Calculated properties

initially clean α-Al2O3(1-102) surface with 6.6 O atoms per nm² each replaced by 2 Br, 1.22 nm² cell; rev-vdW-DF2//r2SCAN+rVV10 (remark: a rebuilt layer, which a real surface needn't reach); vacuum-level shift ΔE_vac from the unmodified surface, with the slab-interior potential as reference: 1.62 eV
bare Si(100), with buckled dimers (p(2×2)), reaction Ti(NMe2)4 → Ti(NMe2)3* + NMe2* (dissociative adsorption), 1.18 nm² cell; r2SCAN+rVV10 (remark: this method missed its lab check on barriers; a lower path may exist; crowded by its periodic images); surface reaction barrier from the adsorbed reactant, E_act: 0.29 eV
the reaction SiH3Cl* → SiH3* + Cl* on Si-terminated NbSi2(10-12) precovered with 16.3 F per nm², 1.53 nm² cell; rev-vdW-DF2 (remark: this method missed its lab check on clean surfaces' barriers; the layer has a lower arrangement that the search missed; the barrier may be too high, as the path starts above the reactants' lowest state; the saddle has no imaginary mode on a rigid slab; the surface itself rearranges; the layer rearranges into a higher form than its reference, and a lower one may exist; may include a further rebuilding of the surface; it binds differently on the clean surface); transition-state energy relative to that on the clean surface, both referenced to the gas phase: 3.91 eV
monoclinic zirconia [P2_1/c], N atom occupying an O lattice site next to a Mg atom occupying a Zr lattice site, charge +3, on the O site with 3 Zr at 2.05 to 2.16 Å, atom: O with 1 N at 1.28 Å, 1 Mg at 2.24 Å and 2 Zr at 2.44 to 2.59 Å, 1.3 Å from the defect; r2SCAN meta-GGA; net Bader charge on O in the ground state: -0.74 e; change in O Bader charge relative to the perfect crystal: 0.56 e
wurtzite CdSe (P63mc) with I on 2.78% of the Se sites (4.9×10²⁰ cm⁻³), periodic array of neutral dopants, at the undoped r2SCAN+rVV10 lattice, no spin-orbit coupling; LAK on r2SCAN geometries (remark: the same calculation in HSE06 missed its lab check); computed shift in band-gap energy when the undoped host is given as many electrons, balanced by a uniform positive background charge: -0.003 eV; absorption-edge blueshift for the pristine host with as many added electrons and a uniform compensating background: 1.157 eV; m*_opt (undoped host + jellium, same electron concentration): 0.337 m_0; intraband plasma frequency of the pure host at equal electron doping with a homogeneous neutralizing background: 1.41 eV
bare (110)-oriented tungsten surface, Cl atom (bonded to Si) of intact adsorbed Si(nPr)Cl3, coverage 0.88 per nm²; PBEsol ΔSCF on r2SCAN+rVV10 geometries (remark: not checked against measurements; at best metastable, as a reacted form is lower; a charge-transfer final state, so the main line may lie higher); core-level Cl 2p3/2 binding-energy shift (relative to Cl bonded to Si in gaseous Si(nPr)Cl3, after adding the adsorbate-free surface's work function): -0.70 eV
OH-terminated α-cristobalite SiO2(101) bearing 4.9 single Si–OH groups per square nanometer, O atom (in C10H24N3O3W; bonded to O and C) of the adsorbed product of the step O-W(NtBu)2(NMe2)* + O3 → O-W(NtBu)2(NMeCH2-OOOH)* (earlier: W(NtBu)2(NMe2)2 binds at O-H and loses NMe2 as HNMe2), coverage 0.61 per nm²; r2SCAN+rVV10 (remark: the product may have lower forms); d_O-O: 1.43 Å; O-C bond distance: 1.44 Å; Δz above the uppermost heavy atom of the adsorbate-free surface: 2.8 Å
amorphous GeS2, one HF molecule, at one cell's bottleneck, centred 2.38 Å from the nearest atom of the undisturbed glass, closest contact H to S 2.01 Å; r2SCAN+rVV10 (remark: a learned potential made the glass); distance covered in the barrier-crossing hop: 2.6 Å; maximum displacement of any glass atom between the initial and final states of the hop: 1.1 Å; barrier height of that single hop above the higher of its two minima, at coarser numerical settings: 0.02 eV; hopping barrier for that one jump from its deeper minimum, using coarser settings: 0.19 eV
GaN (gallium nitride), Ge atom occupying a Ga lattice site next to a Ca atom occupying a Ga lattice site, charge +1, spin 1/2, about C1 symmetry, nucleus: Ge with 4 N at 1.83 to 1.89 Å, part of the defect, 4.92 Å from the atom with the most spin; PBEsol on HSE06 geometries; germanium-73 quadrupole coupling constant (QCC): 15.1 MHz; Voronoi atomic spin population ρ: 0.000 electrons
a free-standing (-111) film of 6 cation layers cut from monoclinic (P21/c) ZrO2, bare, doped with 1 Hf for Zr per 44 Å² cell, dopants in the middle layers; r2SCAN+rVV10 (remark: not checked against measurements); dopant-induced mean bond-vector change of cation layer 1 (counted from each surface and averaged over both faces): 0.00 Å; dopant-induced mean bond-vector change of cation layer 2 (counted from each surface and averaged over both faces): 0.01 Å; dopant-induced mean bond-vector change of cation layer 3 (counted from each surface and averaged over both faces): 0.01 Å
InP (indium phosphide), H interstitial next to a missing P atom, charge +1, spin 1/2, about Cs symmetry, nucleus: P with 4 In at 2.55 to 2.56 Å, 6.46 Å from the atom with the most spin, mean of 2 alike; HSE06 hybrid DFT (remark: this charge is never the stable one; the isotropic part lacks core polarization); A_iso(³¹P): 40.8 MHz; anisotropic part of the ³¹P hyperfine tensor, (A∥ − a_iso)/2: 4.76 MHz
amorphous Ga-Zn oxide (Ga:Zn = 1:5), O atom (of those within 4 Å) whose 1s level changes most at an O vacancy (charge +2); r2SCAN meta-GGA (remark: such values missed their lab check; a learned potential made the glass; some sites include a lasting rearrangement of the glass); site-averaged magnitude of C_Q for ¹⁷O (29 sites): 3.17 MHz; ¹⁷O C_Q magnitude (min of 29 sites): 0.85 MHz; largest absolute ¹⁷O quadrupole coupling constant C_Q among 29 sites: 5.46 MHz; 1σ spread in the magnitude of C_Q(¹⁷O) across 29 sites: 1.23 MHz; mean absolute nuclear quadrupole coupling constant C_Q of oxygen-17 across the 5 sites bonded to 1 gallium and 2 zinc neighbours: 4.66 MHz; mean absolute nuclear quadrupole coupling constant C_Q of oxygen-17 across the 12 sites bonded to 1 gallium and 3 zinc neighbours: 2.93 MHz
reaction Rh(acac)(cod)* → Rh(acac)* + cod* on Rh(211) precovered with 11.2 B per nm², 1.78 nm² cell, acac: acetylacetonate, cod: 1,5-cyclooctadiene; optB88-vdW//rev-vdW-DF2 (remark: the same calculation in rev-vdW-DF2 missed its lab check on clean surfaces' barriers; the barrier may be far too high, as the path may not begin at the reactant's lowest pose; DFT didn't follow the whole path); saddle-point energy with respect to the gaseous reactant: -2.28 eV
cubic Ni (nickel) [Fm-3m], free-standing (111) nanofilm (thickness 2.2 nm), 11 atomic layers; r2SCAN on rescaled PBEsol geometries; highest atom-resolved magnetic moment: 0.80 Bohr magnetons; minimum local magnetic moment (negative if antiparallel to the largest): 0.72 Bohr magnetons; Σμ_i over all atoms in the 11-atom cell: 8.32 Bohr magnetons
4H-SiC with a nitrided SiO2 dielectric on its polar faces, Si atom (bonded to 4 C at 1.87 to 1.96 Å; 2.5 Å from the defect's centre; 0.7 Å into the 4H-SiC from the interface at the Si face (0001) of 4H-SiC) at interstitial H (charge +1; 1.1 Å into the amorphous SiO2 from the interface at the Si face (0001) of 4H-SiC) in a stack; r2SCAN ΔSCF on HSE06 geometries (remark: atoms' shifts narrowly missed their lab check; one small model of the interface; the frozen core made Si's shifts 12% too large in test molecules); XPS binding-energy shift of Si 2p from the same atom's defect-free value: 0.65 eV
the reaction MoOCl3* → MoOCl2* + Cl* on Mo(321); rev-vdW-DF2 (remark: this method missed its lab check; it probably has a faster way to split; no saddle, as the path falls straight to the products); barrier along the proposed path, relative to the adsorbed reactant: 0.04 eV
intermediate in the aqueous cleavage of the Si-C bond of Si(OH)2F-CH3 (a cluster model of a low-k organosilicate) by H3PO4, 3 further explicit waters, etchant at 1 mol/L, associative path; at this point: adduct; ωB97M-V/SMD//B3LYP-D4; Si(central)–C(leaving) Wiberg index: 0.79; IAO charge on the central Si atom: 1.83 e; intrinsic atomic orbital (IAO) charge of the departing carbon: -0.93 e
amorphous 2:1:2 indium-gallium-zinc oxide, In atom (bonded to 6 O; to 5 O without the defect; 2.57 Å from the defect) at an O vacancy holding two H (charge +2; as one H on metal and a hydroxyl; the missing O was bonded to 1 In, 1 Ga and 1 Zn; nearest metals Ga at 1.7 Å, In at 2.3 Å, Zn at 2.4 Å, In at 3.3 Å and Zn at 3.4 Å); HSE06 on r2SCAN geometries (remark: such values missed their lab check, which had only other elements; a learned potential made the glass); ¹¹⁵In quadrupole coupling C_Q (eQV_zz/h): 167 MHz
amorphous InZnO_x (In/Zn = 1/2), O atom (bonded to 2 In and 2 Zn; to 2 In and 3 Zn without the defect; 3.40 Å from the defect) at interstitial H (charge +1; as a hydroxyl; nearest metals Zn at 2.3 Å, Zn at 2.5 Å, Zn at 2.5 Å, In at 2.6 Å and Zn at 2.7 Å); HSE06 on r2SCAN geometries (remark: such values missed their lab check; a learned potential made the glass; the sign means little, as η is near 1); C_Q(¹⁷O): -2.79 MHz
near-interfacial H_i defect in an a-Al2O3/a-Si3N4 stack, 4.0 Å into the amorphous Si3N4 from interface 2, bonded to 1 N at charge +1, bonded to 1 N at charge -1, Fermi level at the VBM of amorphous Si3N4, against H2 molecules; HSE06 hybrid DFT (remark: one site in one model; the H stays a proton, with its electrons on the stack's own atoms; not checked against measurements); E^f (q = 0): 2.09 eV; E^f (q = -1): 2.57 eV
Zr in place of one Si atom 2.5 Å below the Ni/Si-terminated NiSi(111) surface, axes b < a < c; rev-vdW-DF2 (remark: a whole plane shifted sideways, so it may depend on the slab's size); height h of Zr above the top atoms of the bare surface: -1.91 Å; Δr(Zr) relative to the lattice site: 0.59 Å; d_min(Zr–Ni): 2.44 Å; d_min(Zr–Si): 2.76 Å; net Bader charge of Zr: 1.48 e; maximum host-atom displacement Δr_max: 0.84 Å
cubic RuAl (ruthenium aluminide) [Pm-3m], Ga atom occupying a Ru lattice site, rich limits set by the pure elements or spontaneous vacancies, ignoring other compounds; RPBE on r2SCAN geometries (remark: not checked against measurements); solution energy of Ga under Ru-rich conditions, relative to bulk Ga: 0.48 eV; solution energy of Ga under Al-rich conditions, relative to bulk Ga: -0.79 eV
O-vacancy defect near the interface of an amorphous HfO2 film on amorphous Al2O3, 4.1 Å into the amorphous HfO2 from interface 1, at a site bonded to 3 Hf; TASK (remark: one site in one model; the same calculation in HSE06 missed its lab check); E(+1/0) − E_V, with E_V of amorphous HfO2: 3.18 eV
the gas-phase abstraction Sb(N(CH3)2)3 + O → Sb(CH3NCH2)(N(CH3)2)2 + OH; PBE0-D3(BJ)//ωB97X-D3(BJ) (remark: the same calculation in ωB97M-V missed its lab check on activation energies; the saddle lies below the separated products); enthalpy barrier at 298 K with respect to the free reactants on the triplet potential energy surface: -140.1 kJ/mol